- surface reaction MoI4* + SiI3* → MoI3* + SiI4* on the mixed Mo/Si-terminated (110) surface of tetragonal MoSi2: optB88-vdW//rev-vdW-DF2 (remark: the same calculation in rev-vdW-DF2 missed its lab check; close to its periodic image, so may depend on the cell's size; no saddle was found on the path; the top lies below the separated reactants or products) ΔE_max of the proposed path vs. separately adsorbed reactants 0.88 eV